{"formula": "interstitial O near the interface of amorphous Al2O3 on monolayer MoS2", "case": "5.5 Å into the amorphous Al2O3 from interface 1, bonded to 2 Al + 1 O at charge +1, bonded to 3 Al at charge -2", "xc": "HISS", "remark": "one site in one model; shallow levels aren't counted; its depth differs with its charge", "stable charge q (EF at the ML MoS2 VBM) [e]": 1, "q_stable (EF = E_CBM of monolayer MoS2) [e]": -2}
{"formula": "V_S + 2F defect close to the a-HfO2/1L-MoS2 interface", "case": "1.5 Å inside the MoS2 monolayer, measured from interface 1", "xc": "HISS", "remark": "one site in one model; shallow levels aren't counted; the defect moves or rebonds away from this site; includes a wider rearrangement of the stack", "stable charge q (EF at the ML MoS2 VBM) [e]": 2, "q_stable (EF = E_CBM of monolayer MoS2) [e]": -1}
{"formula": "sulfur vacancy with an added hydrogen atom near the interface of amorphous SiO2 deposited on monolayer MoS2", "case": "1.5 Å inside the MoS2 monolayer, measured from interface 1", "xc": "r2SCAN+rVV10", "remark": "one site in one model; shallow levels aren't counted", "stable charge q (EF at the ML MoS2 VBM) [e]": 1, "q_stable (EF = E_CBM of monolayer MoS2) [e]": -1}